Calculated properties

sublimation In2(C12H26N2O2)2(Me)2(s) → In2(C12H26N2O2)2(Me)2(g) (C12H26N2O2 has SMILES CN(C)CCN(CC(C)(C)[O-])CC(C)(C)[O-]), hypothetical molecular crystal isostructural with its aluminum counterpart, space group P21/c, 2 formula units per primitive cell; PBE0-D4//rev-vdW-DF2 (remark: the same calculation in rev-vdW-DF2 missed its lab check on differences between like compounds); ΔE_sub (static, no vibrations): 148.7 kJ/mol; heat of sublimation at 298 K (approximated as static energy − 2RT): 143.8 kJ/mol; ΔE_disp (D4 part of the static sublimation energy): 168.9 kJ/mol